First-principles data

We ran r²SCAN+U on tetragonal MnPtO4 (I4_1md, #109) and found that its theoretical density is 8.63 g/cc.